First-principles data

Q: What does HSE06 on r2SCAN geometries give for an In atom (bonded to 5 O; 3.37 Å from the defect) at an O vacancy (charge +2; the missing O was bonded to 1 In, 1 Ga and 1 Zn; nearest metals Ga at 2.2 Å, In at 2.3 Å, Zn at 2.3 Å, Zn at 2.7 Å and Zn at 3.2 Å) in InGaZnO$_{4}$ (amorphous, quench rate = 3 K/ps) (remark: such values missed their lab check, which had only other elements; a learned potential made the glass)?
A: The ¹¹⁵In C_Q is -200 MHz.